DFT results

r²SCAN+U shifted to the HSE06 gap predicts that CrInNa₂F₈ (Cmmm) has a refractive index for 589 nm light polarised parallel to the a-axis of 1.47, a b-axis refractive index at 589 nm of 1.42 and a refractive index for 589 nm light polarised parallel to the c-axis of 1.47.
r²SCAN shifted to the HSE06 gap gives Tm5As2O10Cl (C2/m) an index of refraction at 589 nm for light polarized 3° from the c-axis of 1.99, a b-axis refractive index at 589 nm of 2.07 and a n(589 nm) nearly ⊥ bc of 2.08.
r²SCAN shifted to the HSE06 gap gives MoCa₂N₃ (P1̄) an index of refraction at 23° to the a-axis for a wavelength of 589 nm of 2.74, a refractive index at 589 nm in a direction 51° from the b axis of 2.82 and a refractive index (589 nm, nearly ⊥ ab plane) of 3.04.
r²SCAN+U shifted to the HSE06 gap predicts that MgCoP2O7 (P-1) has a refractive index (589 nm, nearly ⊥ ab plane) of 1.64, a refractive index at 589 nm in a direction 24° from the b axis of 1.67 and an index of refraction at 13° to the a-axis for a wavelength of 589 nm of 1.68.
r²SCAN+rVV10 shifted to the HSE06 gap gives C₈H₁₀Br₂Cl₄N₆O₂Pd (P1̄) an index of refraction at 24° to the a-axis for a wavelength of 589 nm of 1.66, an index of refraction at 589 nm for light polarized 11° from the c-axis of 1.87 and a refractive index at 589 nm in a direction 28° from the b axis of 2.03.
r²SCAN+U shifted to the HSE06 gap predicts that FeLi₄SbO₆ (C2) has a refractive index along c* at a wavelength of 589 nm of 1.87, a refractive index at 589 nm in a direction 4° from the b axis of 1.94 and an index of refraction at 4° to the a-axis for a wavelength of 589 nm of 1.95.
r²SCAN+rVV10 shifted to the HSE06 gap gives Ge₃H (R3̄m) an ordinary-ray index of refraction at a wavelength of 589 nm of 4.52 and a refractive index for 589 nm light polarised parallel to the c-axis of 3.14.
r²SCAN+rVV10 shifted to the HSE06 gap gives C8H9F8N4NiSb (P4/nmm) an ordinary-ray index of refraction at a wavelength of 589 nm of 1.67 and a refractive index for 589 nm light polarised parallel to the c-axis of 1.76.
r²SCAN+rVV10 shifted to the HSE06 gap gives Rb4K2SbAs (P-6m2) an ordinary-ray index of refraction at a wavelength of 589 nm of 2.56 and a refractive index for 589 nm light polarised parallel to the c-axis of 2.58.
r²SCAN shifted to the HSE06 gap + SOC gives PbTlIrH₆ (P3m1) an ordinary-ray index of refraction at a wavelength of 589 nm of 3.00 and a refractive index for 589 nm light polarised parallel to the c-axis of 2.73.
r²SCAN shifted to the HSE06 gap + SOC gives NpK₃Rb₂O₆ (C2/m) an index of refraction at 18° to the a-axis for a wavelength of 589 nm of 1.81, a b-axis refractive index at 589 nm of 1.82 and an index of refraction at 589 nm for light polarized 40° from the c-axis of 1.83.
r²SCAN+rVV10 shifted to the HSE06 gap predicts that C₆H₁₁N₂O₄P (C222₁) has a refractive index for 589 nm light polarised parallel to the a-axis of 1.64, a b-axis refractive index at 589 nm of 1.55 and a refractive index for 589 nm light polarised parallel to the c-axis of 1.66.
r²SCAN+rVV10 shifted to the HSE06 gap gives AlKSiS₄ (I4̄) an ordinary-ray index of refraction at a wavelength of 589 nm of 2.11 and a refractive index for 589 nm light polarised parallel to the c-axis of 2.00.
r²SCAN+rVV10 shifted to the HSE06 gap gives C₁₀H₈O₄N₆ (P1̄) a refractive index at 589 nm in a direction 52° from the b axis of 1.57, an index of refraction at 589 nm for light polarized 23° from the c-axis of 1.81 and a refractive index at 589 nm in a direction 39° from the b axis of 2.27.
r²SCAN shifted to the HSE06 gap gives tetragonal tungstia (P4/ncc) an ordinary-ray index of refraction at a wavelength of 589 nm of 2.63 and a refractive index for 589 nm light polarised parallel to the c-axis of 2.29. When WO3 (P21/c) is measured, the refractive index is 2.3 and the refractive index is 2.5 (single crystal, 298 K, mean of principal indices, modified Chaulnes method).
r²SCAN+rVV10 shifted to the HSE06 gap predicts that NaNpSeS (R3m) has an ordinary-ray index of refraction at a wavelength of 589 nm of 2.63 and a refractive index for 589 nm light polarised parallel to the c-axis of 2.41.
r²SCAN+rVV10 shifted to the HSE06 gap gives YInGa2Br6 (R3) an ordinary-ray index of refraction at a wavelength of 589 nm of 2.24 and a refractive index for 589 nm light polarised parallel to the c-axis of 2.19.
r²SCAN shifted to the HSE06 gap predicts that NaGeS2 (P2/m) has a refractive index along c* at a wavelength of 589 nm of 2.26, a refractive index for 589 nm light polarised parallel to the a-axis of 2.33 and a b-axis refractive index at 589 nm of 2.40.
r²SCAN+rVV10 shifted to the HSE06 gap gives NbCuK₂S₄ (Fddd) a refractive index for 589 nm light polarised parallel to the a-axis of 2.53, a b-axis refractive index at 589 nm of 2.31 and a refractive index for 589 nm light polarised parallel to the c-axis of 2.24.
r²SCAN+rVV10 shifted to the HSE06 gap predicts that Na3USe4 (Cmmm) has a refractive index for 589 nm light polarised parallel to the a-axis of 2.48, a b-axis refractive index at 589 nm of 2.89 and a refractive index for 589 nm light polarised parallel to the c-axis of 2.87.
r²SCAN+rVV10 shifted to the HSE06 gap gives C₈H₂₄N₆NiO₄ (P1̄) an index of refraction at 589 nm for light polarized 42° from the c-axis of 1.57, an index of refraction at 34° to the a-axis for a wavelength of 589 nm of 1.63 and a refractive index at 589 nm in a direction 36° from the b axis of 1.71.
r²SCAN+U+rVV10 shifted to the HSE06 gap gives FeSbO2Cl (P1) a refractive index at 589 nm in a direction 26° from the b axis of 2.15, a n(589 nm) nearly ⊥ bc of 2.22 and an index of refraction at 589 nm for light polarized 13° from the c-axis of 2.26.
r²SCAN shifted to the HSE06 gap predicts that Bi₂Ba₂O₇ (Imma) has a refractive index for 589 nm light polarised parallel to the a-axis of 2.47, a b-axis refractive index at 589 nm of 2.51 and a refractive index for 589 nm light polarised parallel to the c-axis of 2.40.
r²SCAN shifted to the HSE06 gap gives SrMnOS (Cmc21) a refractive index for 589 nm light polarised parallel to the a-axis of 2.24, a b-axis refractive index at 589 nm of 2.10 and a refractive index for 589 nm light polarised parallel to the c-axis of 2.10.